{"compound": "AlN", "system": "beryllium-gallium pair (Be_Al–Ga_Al), charge -1, atom: Be with 4 N at 1.82 to 1.84 Å, part of the defect", "method": "r²SCAN ΔSCF", "remark": "such values missed their lab check, which had only other elements", "Be 1s core-level binding energy shift relative to substitutional Be on the Al site in charge state -1 [eV]": -0.03}
{"compound": "wurtzite BeO", "space_group": "P63mc", "system": "B on Be's site, charge -1, atom: Be with 4 O at 1.64 to 1.94 Å, 1 B at 1.84 Å and 1 Be at 2.10 Å, 1.8 Å from the defect", "method": "PBEsol ΔSCF on r²SCAN geometries", "remark": "such values missed their lab check, which had only other elements", "Be 1s core-level binding energy shift from the defect-free crystal [eV]": -1.36}